{"compound": "orthorhombic Fe14CoGa", "space_group": "Cmmm, No. 65", "method": "r²SCAN", "saturation magnetic polarisation Js [T]": 2.38, "spin polarization ratio at the Fermi level [%]": -35}
{"compound": "orthorhombic BaGd2O4", "space_group": "Pnma, No. 62", "method": "r²SCAN", "electron effective mass along [010] [m0]": 0.44, "electron effective mass along c [m0]": 1.0, "conduction-band effective mass along a [m0]": 1.2}
{"compound": "SrFeNpO5", "space_group": "C2/c", "system": "237Np Mössbauer spectrum", "method": "r²SCAN", "Np isomer shift relative to NpAl2 [mm/s]": -59}
{"compound": "tetragonal Ti5B2Sb", "space_group": "I4/mcm, No. 140", "method": "r²SCAN", "worst-axis ρ0λ [×10⁻¹⁶ Ω m²]": 20.9, "charge-current spin polarization Pj [%]": 23}
{"compound": "orthorhombic Mo5Al22", "space_group": "Fdd2, No. 43", "method": "r²SCAN", "formation energy [eV/atom]": -0.28}
{"compound": "PdPtAg4", "space_group": "Pmmm", "method": "r²SCAN", "formation energy [eV/atom]": -0.04}
{"compound": "Y3Au2Zn9", "space_group": "Immm", "method": "r²SCAN", "remark": "metallic, and in good metals electrons carry most of the heat", "ratio of bulk to shear moduli (K/G)": 2.20, "longitudinal sound velocity [km s⁻¹]": 4.26, "transverse acoustic velocity [km s⁻¹]": 2.27, "average speed of sound [km s⁻¹]": 2.53, "Debye temperature (ΘD) [K]": 289, "minimum lattice contribution to the thermal conductivity [W/(m K)]": 0.72}
{"compound": "tetragonal Ti3Ni5", "space_group": "P4/mmm, No. 123", "method": "r²SCAN", "nearest-neighbour Ti–Ni distance [Å]": 2.46}